Compound  Space group  System  Theory  Remark  Electron effective mass m* [m_e]
O4 Si1 Sn1  Ima2  -  DFT (PBEsol)  -  0.73
Ge3 Si5  Cm  uniaxial strain ε = +1.5% along [100]  DFT (PBEsol)  doubtful: the gap is so narrow that the bands may be inverted  0.27
MgZn2O3  P3m1  -  DFT (PBEsol)  -  0.21
Ba2 O6 Ti1 Zr1  P4/mmm  +1.5% biaxial strain parallel to (001)  DFT (PBEsol)  doubtful  0.70